α-cristobalite SiO2(101) with 4.9 single silanols per nm², band of the Si-O stretch of OH bonded to Si (mixed with the bend of OH bonded to Si; the lower in wavenumber of 2 such; one mode per cell) at the reacting site after the step O-H* + Ru(EtCp)(dmpd) → O-Ru(dmpd)* + EtCpH (dmpd = 2,4-dimethylpentadienyl), 1.6 nm² cell | rev-vdW-DF2 (remark: the product may have lower forms) | mean length of the stretching bonds: 1.635 Å